* K4PaTa3O12 [#229]: r²SCAN mean K Bader volume 16.3 Å³, mean Pa Bader volume 14.8 Å³, mean Ta Bader volume 9.2 Å³, mean O Bader volume 13.8 Å³
* Ba2Mg2As2O [#12]: r²SCAN mean Ba Bader volume 27.2 Å³, mean Mg Bader volume 6.2 Å³, mean As Bader volume 41.9 Å³, mean O Bader volume 18.8 Å³
* Gd2Co2Br [P-6m2]: r²SCAN mean Gd Bader volume 20.1 Å³, mean Co Bader volume 18.8 Å³, mean Br Bader volume 34.1 Å³
* AgAuZn2 [#123]: r²SCAN mean Ag Bader volume 17.2 Å³, mean Au Bader volume 20.6 Å³, mean Zn Bader volume 12.2 Å³
* Na2PtSe3 [#12]: r²SCAN mean Na Bader volume 9.6 Å³, mean Pt Bader volume 18.0 Å³, mean Se Bader volume 31.9 Å³
* C7H17NaO10 [#4]: r²SCAN+rVV10 mean Na Bader volume 8.2 Å³, mean H Bader volume 3.6 Å³, mean C Bader volume 6.0 Å³, mean O Bader volume 16.2 Å³
* BaVSe3 [Cmc21]: r²SCAN+rVV10 mean Ba Bader volume 26.9 Å³, mean V Bader volume 9.9 Å³, mean Se Bader volume 29.4 Å³
* TaAg2Au8 [#71]: r²SCAN mean Ta Bader volume 13.0 Å³, mean Ag Bader volume 18.4 Å³, mean Au Bader volume 19.0 Å³
* V6AuSn [#200]: r²SCAN mean V Bader volume 12.6 Å³, mean Au Bader volume 23.3 Å³, mean Sn Bader volume 22.8 Å³
* La2Al3Si2 [C2/m]: r²SCAN mean La Bader volume 22.6 Å³, mean Al Bader volume 18.6 Å³, mean Si Bader volume 25.3 Å³
* MgHgI3 [C2/m]: r²SCAN+rVV10 mean Mg Bader volume 6.6 Å³, mean Hg Bader volume 31.7 Å³, mean I Bader volume 48.4 Å³
* Mo3CrB4 [Amm2]: r²SCAN mean Mo Bader volume 12.6 Å³, mean Cr Bader volume 9.2 Å³, mean B Bader volume 8.2 Å³
* TlSmMo2O8 [#126]: r²SCAN mean Tl Bader volume 29.1 Å³, mean Sm Bader volume 14.9 Å³, mean Mo Bader volume 10.6 Å³, mean O Bader volume 15.1 Å³
* Cs6PtCl2 [#58]: r²SCAN+rVV10 mean Cs Bader volume 63.3 Å³, mean Pt Bader volume 53.3 Å³, mean Cl Bader volume 42.0 Å³
* SbOBr [C2/m]: r²SCAN+rVV10 mean Sb Bader volume 21.4 Å³, mean O Bader volume 14.1 Å³, mean Br Bader volume 35.2 Å³
* SrAg2AsS4 [#23]: r²SCAN mean Ag Bader volume 21.0 Å³, mean Sr Bader volume 19.8 Å³, mean As Bader volume 16.4 Å³, mean S Bader volume 26.8 Å³
* Ba2Pt2Au [#71]: r²SCAN mean Ba Bader volume 25.5 Å³, mean Pt Bader volume 26.4 Å³, mean Au Bader volume 27.0 Å³
* AgCuCrF6 [#15]: r²SCAN+U mean Ag Bader volume 20.2 Å³, mean Cu Bader volume 9.1 Å³, mean Cr Bader volume 7.5 Å³, mean F Bader volume 14.2 Å³
* Rb2BaSnO4 [#82]: r²SCAN mean Rb Bader volume 28.3 Å³, mean Ba Bader volume 28.4 Å³, mean Sn Bader volume 15.1 Å³, mean O Bader volume 20.8 Å³
* C8H10N6O2 [#14]: r²SCAN+rVV10 mean C Bader volume 7.7 Å³, mean H Bader volume 5.4 Å³, mean O Bader volume 17.1 Å³, mean N Bader volume 13.6 Å³
* Mn3Pd12Ge [#123]: r²SCAN mean Mn Bader volume 10.9 Å³, mean Pd Bader volume 15.9 Å³, mean Ge Bader volume 13.4 Å³
* BaSrPtAg [#38]: r²SCAN mean Ba Bader volume 29.4 Å³, mean Sr Bader volume 21.8 Å³, mean Pt Bader volume 38.0 Å³, mean Ag Bader volume 32.6 Å³
* V5Si [#65]: r²SCAN mean V Bader volume 12.2 Å³, mean Si Bader volume 17.3 Å³
* CrFe2Pd8 [C2/m]: r²SCAN mean Cr Bader volume 10.9 Å³, mean Fe Bader volume 10.6 Å³, mean Pd Bader volume 16.0 Å³
* YbGa2Ge3 [#36]: r²SCAN mean Yb Bader volume 17.2 Å³, mean Ga Bader volume 19.1 Å³, mean Ge Bader volume 24.3 Å³
* Ag5AuGa2 [#71]: r²SCAN mean Ag Bader volume 17.1 Å³, mean Au Bader volume 21.1 Å³, mean Ga Bader volume 14.8 Å³
* LaPd5Al2 [#71]: r²SCAN mean La Bader volume 21.7 Å³, mean Pd Bader volume 21.0 Å³, mean Al Bader volume 7.0 Å³
* Cs2Tl12O7 [#147]: r²SCAN+rVV10 mean Cs Bader volume 33.2 Å³, mean Tl Bader volume 29.7 Å³, mean O Bader volume 13.5 Å³
* Y6PtSe5 [C2/m]: r²SCAN mean Y Bader volume 15.9 Å³, mean Pt Bader volume 37.2 Å³, mean Se Bader volume 32.4 Å³
* Co2Rh4Ir5 [C2/m]: r²SCAN mean Co Bader volume 10.0 Å³, mean Rh Bader volume 13.7 Å³, mean Ir Bader volume 14.8 Å³
* KBa2IrO4 [#139]: r²SCAN mean K Bader volume 17.0 Å³, mean Ba Bader volume 23.8 Å³, mean Ir Bader volume 20.8 Å³, mean O Bader volume 14.3 Å³
* Ca2TaPt4Ge3 [P-4m2]: r²SCAN mean Ca Bader volume 13.2 Å³, mean Ta Bader volume 15.6 Å³, mean Pt Bader volume 24.1 Å³, mean Ge Bader volume 16.6 Å³